r2SCAN on HSE06 geometries predicts that F_i-Al_Ga in GaN (charge 0, spin 1/2, about Cs symmetry, nucleus: F with 1 Al at 1.72 Å, part of the defect, 2.1 Å from the atom with the most spin) (remark: this charge is never the stable one) has a spin-up minus spin-down electron count in the atom's Voronoi cell of 0.081 electrons.
optB88-vdW//rev-vdW-DF2 gives Al(C2H5)3 adsorbed at Al/Ni-terminated NiAl(110) with 3.0 nm⁻² of pre-adsorbed Me-amd (1.64 nm² cell, Me-amd: N,N'-dimethylacetamidinate) (remark: the same calculation in rev-vdW-DF2 missed its lab check on clean surfaces) an E_ads (negative if bound) of -0.79 eV.
HSE06 predicts that Hf_Si-F_O in α-quartz SiO2 (P3_221, No. 154) (total magnetic moment 1 μB for q = 0 and 0 μB for q = -1, metastable configuration at q = 0) (remark: one charge is never the lowest (negative U); it has rearranged away from the named sites) has a ΔQ (0/-1) of 8.49 amu^½ Å and a maximum ionic displacement between the 0 and -1 charge states of 1.18 Å.
DD-RSH-CAM gives Ge_Ga in luzonite Ga0.75Al0.25As (chemically ordered alloy) a d_min(Ge–As), q = +1 of 2.45 Å, an off-centre displacement of the Ge atom at charge +1 of 0.00 Å, a d_min(Ge–As), q = -1 of 2.47 Å and an off-centre displacement of the Ge atom at charge -1 of 1.41 Å.
r2SCAN gives oxygen vacancy in amorphous mixed In–W oxide, metal ratio In:W = 5:1 (over 23 sampled electron-trap-capable sites, EC − EF = 0 eV) (remark: a learned potential made the glass; not checked against measurements; single trapped electrons weren't searched, and may be lower in hybrids) a proportion of sites with equilibrium charge state +2 of 74 % and a proportion of sites with equilibrium charge state 0 of 26 %.
rev-vdW-DF2 predicts that an ordered monolayer of the alcohol C18H38O (R-OH → RO* + H*, R = octadecyl, H* on a surface anion) on adsorbate-free monoclinic ZrO2(001) surface (1-molecule cell, 3.73 molecules/nm²) (remark: not checked against measurements; the surface may rebuild to a lower form) has an energy of reaction per attached molecule starting from the unfunctionalised substrate and the gas (negative if downhill) of -3.37 eV and a monolayer formation energy per unit area from the uncoated surface and the gas (negative if favourable) of -12.6 eV/nm².
HSE06 predicts that Mg_Al in ordered AlSb0.75As0.25 (P-43m, No. 215) (ordered alloy, chemical potentials referenced to the elemental phases) (remark: not checked against measurements) has a formation energy for EF in the middle of the band gap of 0.19 eV, a most stable charge state with the Fermi level at midgap of -1 e, an E_form at the VBM (q = 0) of 0.67 eV and an E_form at the VBM (q = -1) of 0.90 eV.
RPBE//rev-vdW-DF2 gives the reaction H2* → 2 H* on Si-terminated NiSi2(111) precovered with 7.8 H per nm² (slab area 1.15 × 10⁻¹⁴ cm² per cell) (remark: DFT didn't follow the whole path) an activation energy from the adsorbed reactant of 1.21 eV, an Ea,rev (from separately adsorbed products) of 0.81 eV, an Ea,app (from the gas-phase reactant) of 1.21 eV and a coverage-induced shift of the transition-state energy from its clean-surface value, both relative to the gas phase of 0.29 eV.
LDA gives a bilayer of SnSSe (S-Sn-Se from the bottom) on SnSe2 sliding from AbC AbC to AbC BcA stacking (sites lettered from the bottom, anions in capitals, strained to a common lattice) (remark: not checked against measurements) a peak shear stress τ_max, sliding from the AbC AbC stacking of 737 MPa.
harmonic transition-state theory on optB88-vdW//rev-vdW-DF2 predicts that the surface reaction cyclo[CH2CH2CH2CH2CHCH](ads) → cyclo[CH2CH2CH2CHCHCH](ads) + H(ads) on Ti5Si3(0001) with mixed Si/Ti termination (remark: the same calculation in rev-vdW-DF2 missed its lab check on barriers; the program warned about an electronic state) has a log10 of the forward rate coefficient in s⁻¹ at 200 °C of 8.1, a log10 of the forward rate coefficient in s⁻¹ at 300 °C of 9.0, a log10 of the forward rate coefficient in s⁻¹ at 400 °C of 9.7, a log10 of the reverse rate constant in s⁻¹ at 300 °C, per site at unit coverages of -0.7 and a log10 of the probability of reaction per surface impingement from the gas at 300 °C of 0.0.
harmonic transition-state theory on r2SCAN+rVV10//rev-vdW-DF2 predicts that the reaction Ru(EtCp)2* → Ru(EtCp)* + (EtCp)* on Al-terminated RuAl(100) precovered with 1.9 CH3CH(CH2)CH3 per nm² (slab area 1.61 × 10⁻¹⁴ cm² per cell) (remark: the same calculation in rev-vdW-DF2 missed its lab check on clean surfaces' barriers; the path may rise further; only an estimate, as no saddle converged; may be too fast, as any rise to the separated fragments isn't counted) has a log10 of the forward rate coefficient in s⁻¹ at 200 °C of -16.8, a log10 of the forward rate coefficient in s⁻¹ at 300 °C of -11.8, a log10 of the forward rate coefficient in s⁻¹ at 400 °C of -8.2 and a log10 of the reactive uptake coefficient at 300 °C, excluding site blocking by the layer of -19.4.
DD-PBE0 gives interstitial H in a-InGaZnO4 at a reduced density of 4.75 g/cm³ (remark: a learned potential made the glass; not checked against measurements; in r2SCAN it would probably ionise first at some sites; a larger cell would probably lower r2SCAN's barrier at some sites) a std. dev. over sites of the lowest single-hop barrier, H from metal to hydroxyl, charge -1 of 0.37 eV.
HSE06 predicts that V_O+Cl near the SiO2-on-Si(001) interface (model 2) (z = 0.8 Å into Si, with z = 0 at interface 1) (remark: one site in one model; the passivant doesn't stay bonded at the defect; not checked against measurements) has a binding energy referenced to a single Cl atom in vacuum (n-type limit with EF at the Si CBM, positive for exothermic binding) of 2.10 eV.
r2SCAN predicts that a Zn atom (bonded to 4 O; 3.10 Å from the defect) at interstitial H (charge +1; as a hydroxyl; nearest metals Ga at 2.4 Å, Ga at 2.5 Å, Zn at 2.8 Å, Zn at 2.8 Å and Ga at 3.0 Å) in amorphous Ga-Zn oxide (Ga:Zn = 1:1) (remark: not checked against measurements; a learned potential made the glass; without the cell's charged background, about 0.2 eV higher per unit of positive charge; with the core hole its sign may differ) has a Zn 1s BE shift (initial state only) vs. mean Zn BE of the defect-free film of -0.12 eV and a change in the atom's initial-state Zn 1s binding energy on introducing the defect of 0.11 eV.
rev-vdW-DF2 gives the band of the antisymmetric Hf-Cl stretch of Cl bonded to Hf (one mode per cell) at the reacting site after the step S-H* + HfCl4 → S-HfCl3* + HCl on Ge(100)-(2×1) surface made up of H–Ge–Ge–SH dimers with all SH groups on one side of the row (computational cell 1.3 nm² in area) (remark: not checked against measurements; the product may have lower forms) an absolute IR intensity A per cell (E-field perpendicular to the surface) of 2.5 km/mol.
ωB97M-V/C-PCM//B3LYP-D4 predicts that the cleavage of the Si-H bond of Si(GeH3)3-H (a cluster model of SiGe) by HF with H3O⁺ in aqueous solution (extra explicit H2O: 3, etchant: 1 mol/L, preassociated, pathway: direct, no adduct) (remark: this method missed its lab check) has a Gibbs energy change ΔG for forming the prereaction complex from the separated reactants at 25 °C of 49.5 kJ mol⁻¹, a ΔGTS relative to the free reactants at 25 °C (Si–F formed, Si–H broken, 3 H transferred) of 128.2 kJ mol⁻¹ and a ΔG of the product complex vs. separated reactants (25 °C) of -20.3 kJ mol⁻¹.